CoNiSnO4 (Imma) by PBE+U => lattice constant a 6.072 Å, lattice constant b 6.296 Å, lattice constant c 8.652 Å
trigonal HfSiC2 (No. 156), biaxial ε∥ = -1.5%, (11-20) plane by DFT-PBE => lattice constant a 3.305 Å, lattice constant c 10.87 Å, density 7.351 g/cm³, mean distance to the nearest neighbour 1.965 Å, shortest distance from C to its first shell of neighbours 1.841 Å, longest distance from C to its first shell of neighbours 2.210 Å